Simulation summary

| compound | symmetry | system | functional | remark | result |
|---|---|---|---|---|---|
| CuBS2 | P21 | - | HSE06 hybrid DFT | - | formation energy -0.4 eV per atom |
| SrSnO3 | Imma | - | HSE06 hybrid DFT | - | longest distance from O to its first shell of neighbours 2.056 Å |
| Zr2PdAuGa4 | Amm2 | - | r2SCAN meta-GGA | - | density of states within about 0.2 eV of the Fermi level 0.462 states/eV per atom |
| MoCd12 | Im-3 | - | MACE-MPA-0 (machine-learned potential) | without LO-TO splitting | highest zone-center phonon 123 cm⁻¹ |
| IrRhZnAl | P4222 | - | PET-OMAD-S (machine-learned potential) | - | transverse speed of sound in a polycrystal 2.868 km/s; elastic Debye temperature 403.1 K |
| FeIn5 | I4/mcm | - | HSE06 hybrid DFT | - | formation energy 0.1 eV per atom |
| Cd4SeTe3 | P3m1 | on the lattice of Cd4STe3 | HSE12 | - | computed smallest direct gap 1.549 eV |
| NpTe | Pm-3m | - | MS1 | - | magnetic moment 2.5 μB per atom |